First-principles data

formula, symmetry, system, functional, remark, result
HZO (HfZrO4), "Pc, no. 7", "C_O–Y_Zr, polar orthorhombic phase, Hf and Zr in alternate (001) planes, charge 0, spin 1/2, on the O site with 2 Hf and 1 Zr at a mean 2.11 Å, about C1 symmetry, nucleus: Zr with 7 O at 2.00 to 2.27 Å and 1 C at 2.73 Å, 2.73 Å from the atom with the most spin", HSE06, this charge is never the stable one, e²qQ/h (⁹¹Zr) 29.0 MHz; asymmetry parameter η 0.58; integrated spin magnetization in the atom's Voronoi volume 0.013 electrons; d-orbital spin population in the atom's PAW sphere 0.008 electrons
monoclinic zirconia, -, "point defect Ni_Zr, charge -2, spin 1, about C1 symmetry, nucleus: Zr with 7 O at 1.97 to 2.33 Å, 3.8 Å from the atom with the most spin", HSE06, not checked against measurements, e²qQ/h (⁹¹Zr) -22.2 MHz; asymmetry parameter η 0.62